Simulation summary

| Crystal | Space group | System | Method | Remark | Emission peak if radiative (electron capture at charge 0) [eV] |
|---|---|---|---|---|---|
| GaAl3P4 | P-43m | Ni on Al's site, an ordered alloy | r²SCAN with HSE06 band edges | such peaks were too low in GaN; this method missed its lab check on levels | 1.11 |